Computed values

With SevenNet-l3i5 (machine-learned potential), we obtain for Ba4TiSn3S12 in I4mm (remark: doubtful: the cell and its end members may not have kept one structure) a BaTiS3–BaSnS3 mixing energy (P4mm endmembers as reference) of 15.87 meV atom⁻¹.